First-principles data

Crystal & Space group & Functional & Remark & Result \\
\hline
BaAu2As2 & P21/m & r2SCAN & - & mass density 9.757 g/cm^3; avg. NN distance r$_{NN}$ 2.787 Å; unit cell dimension a 4.792 Å; cell length b 4.685 Å; unit cell dimension c 10.32 Å; lattice parameter β (conventional cell) 90.24 deg \\
trigonal NaAlW$_2$O$_8$ & P$\bar{3}$m1 & rSCAN & doubtful: it includes the strain energy of another functional's geometry & enthalpy of formation -2.53 eV per atom \\